With RPBE on r2SCAN geometries, we obtain for interstitially incorporated K in amorphous Ta₃₉Al₁₄N₄₇ (relaxed from the largest voids, mean over sites) (remark: not checked against measurements; a learned potential made the glass) a solution energy with bulk potassium as the reference state of 2.57 eV.